Within HSE06, a defect pair of a Ge substitutional on Y and a native O interstitial in bixbyite Y2O3 (charge 0, spin 1/2, on the Y site with 6 O at a mean 2.28 Å, about C1 symmetry, nucleus: Ge with 4 O at 1.75 to 1.81 Å, part of the defect, 3.83 Å from the atom with the most spin) (remark: this charge is never the stable one; the isotropic part lacks core polarization) is found to have a principal ⁷³Ge hyperfine value (smallest in size) of -13.4 MHz, a principal ⁷³Ge hyperfine value (middle in size) of -13.6 MHz and a principal ⁷³Ge hyperfine value (largest in size) of -17.4 MHz.